Simulation summary

formula, space group, case, theory, remark, result
zirconium monotelluride (ZrTe), "P4/nmm, #129", -, r²SCAN, -, energy of formation -1.0 eV/atom
(110) Co2ZnSi surface, "Fm-3m, #225", no spin, GGA-PBEsol, -, work function 5.0 eV
Ga2Ti5N3, "R-3m, #166", dilute limit of Br doping, r²SCAN, -, heat of solution of Br on Ga's site 0.98 eV; heat of solution of Br on Ga's site at saturation 2.75 eV; change of volume by one atom of Br on Ga's site 0.7 Å³
tristrontium aluminate (Sr3Al2O6), "P21, #4", (001) face, band alignment in G0W0 (on r²SCAN's bands), about 1.4 eV more on a face of like energy, ionisation energy by G0W0 at the most stable face 5.69 eV; electron affinity by G0W0 at the most stable face 0.02 eV
YMg2Pt, "Cmcm, #63", "neutral Mg vacancy, Mg-rich", r²SCAN, -, defect formation energy 1.7 eV
SrNb4O6, P4/mmm, interstitial Al, GGA-PBEsol, -, change of the cell's net moment with one Al atom added 0.00 μB
RaSi4O9, P-6c2, -, r²SCAN, with most of the surface rearranged, elongation of the equilibrium shape 1; flatness of the equilibrium shape 1.1; mean surface energy of the equilibrium shape 1.159 J/m²; formation energy of a 5 nm particle -2.958 eV per atom; sphericity of the equilibrium shape 0.92
ordered Mg0.5Cd0.5Se0.5S0.5, "Pna21, #33", -, r²SCAN, -, bulk modulus 55 GPa
(10-12) Zr5N4 surface, "P-3m1, #164", -, r²SCAN, -, surface energy 1.9 J/m2
(100) SrAs2O4 surface, "C2/m, #12", -, r²SCAN+rVV10, -, semilocal electron affinity 2.14 eV; semilocal ionisation energy 6.04 eV
SrW2O6, "Pnma, #62", -, HSE, -, theoretical band gap 0.0 eV
cesium magnesium iodide (CsMgI3), "P63/mmc, #194", -, r²SCAN, -, electronic permittivity by r2SCAN 3.50
AlSb2Se2Br4, "P-1, #2", -, r²SCAN+rVV10, -, density 4.40 g/cm³; energy above competing phases 1 meV/atom; cohesive energy 3.07 eV/atom
Bi2Mg4O9, "P-3c1, #165", H interstitial, r²SCAN, -, volume that one added H atom takes up 6.4 Å³; change of the cell's net moment with one H atom added 0.97 μB
Y24Al7RuO48, "P1, #1", -, r²SCAN, -, net moment 0.0 μB/atom
(001) Zr2PtSi2 surface, "C2/m, #12", -, r²SCAN, -, surface energy 1.9 J/m2
Gd6Zn23, Fm-3m, (110) surface, r²SCAN, -, surface energy 1.2 J/m2
(021) WNi3 surface, "Pmmn, #59", no spin, GGA-PBEsol, -, work function 5.0 eV
Ta2Te, "P4/nmm, #129", -, r²SCAN+D4, -, exfoliation energy 25.2 meV/Å²; exfoliation energy without the dispersion term 10.0 meV/Å²
alpha-titanium monoxide, "C2/m, #12", -, r²SCAN, -, elongation of the equilibrium shape 1.03; flatness of the equilibrium shape 1.01; share of the equilibrium shape on its main form of face 26 %; mean surface energy of the equilibrium shape 1.46 J/m²; formation energy of a 5 nm particle -2.613 eV per atom
SrGe4O9, "P321, #150", Cu interstitial, r²SCAN, may include the filling of a band, binding energy of one added Cu atom -3.05 eV
(010) Zr2CuGe4 surface, "Cmcm, #63", -, r²SCAN, "on (010), O next to Zr, H to Ge and Zr", barrier to splitting adsorbed H2O in r2SCAN 1.17 eV; barrier to splitting gaseous H2O in r2SCAN 0.69 eV; energy of H2O's fragments side by side in r2SCAN -0.02 eV; transition-state energy for splitting H2O in r2SCAN 0.694 eV
ZnBeSe2, "I-42d, #122", -, G0W0 with the Wannier-Mott model (from r²SCAN), with the binding by the Wannier-Mott model, theoretical optical gap by G0W0 and the Bethe-Salpeter equation 3.99 eV; energy of the lowest direct exciton by G0W0 and the Bethe-Salpeter equation 3.99 eV
(0001) Pd2Te3 surface, "R-3m, #166", -, r²SCAN, -, work function 4.8 eV
CsNaS3, "Cmc21, #36", -, r²SCAN+rVV10, -, energy of formation -0.9 eV/atom
ZrTaC2, R-3m, (10-14) surface, r²SCAN+rVV10, -, work function 3.5 eV
Ta2GeC, "P63/mmc, #194", -, r²SCAN, -, theoretical band gap 0.0 eV
MgRuO4, "I41md, #109", -, r²SCAN, -, energy of formation -1.6 eV/atom
ordered CaZr0.75Ti0.25O3, "I4mm, #107", -, r²SCAN+rVV10, -, net moment 0.0 μB/atom
Tl4SnI6, "P4/mnc, #128", "neutral I vacancy, I-rich", r²SCAN+rVV10, -, defect formation energy 2.3 eV
Ga2GeTe2, "P3m1, #156", "neutral Te vacancy, Te-rich", r²SCAN+D4, -, defect formation energy 2.9 eV
spinel MgRh2O4, -, -, r²SCAN, -, density 6.26 g/cm³; energy above competing phases -8 meV/atom; cohesive energy 4.92 eV/atom